| Formula | Space group | Functional | Remark | Result |
|---|---|---|---|---|
| GaTaZr | #129 | r²SCAN+rVV10 | - | theoretical bandgap energy 0.00 eV |
| BaCa3Ge8 | R32 | DFT-PBEsol | without LO-TO splitting | top zone-centre optical mode 251 cm^-1 |
| GdIr | #194 | PET-OMat-S (machine-learned potential) | - | atomic volume 23.4 A^3/atom |
| As3PSe2Te2Zr4 | #1 | DFT-PBEsol | - | Hill shear modulus 68.95 GPa; Young's modulus (Voigt–Reuss–Hill average) 168.6 GPa; frequency of the highest optical mode at Γ in the computed cell 298.8 cm^-1; mixing enthalpy with respect to Imm2 Zr2As2TeSe and Imm2 Zr2P2TeSe 1.903 meV/atom; ν_VRH 0.223; longitudinal sound velocity v_l (polycrystalline) 5.293 km s⁻¹ |